Task: estimate the r2SCAN+rVV10 result for the reaction Si-O + HBr → Si-Br + H-O of one molecule with one Si-O bond in amorphous Si$_{40}$O$_{40}$N$_{18}$C$_{10}$H$_{14}$ cell representing SiOCN with 11 at.% H (attack at the Si of one SiO2C2 unit, 1.64 Å bond taken as typical, leaving O shared by 2 Si with a bridging angle of 120°) (remark: not checked against measurements; the glass is a bond-switching model).
Answer: insertion energy of the intact molecule from the gas phase to a site beside the bond in the empty glass 0.89 eV